Calculated properties

Q: What does hybrid DFT (HSE06) give for magnesium manganite in P2_1, No. 4?
A: The computed energy gap is 2.76 eV.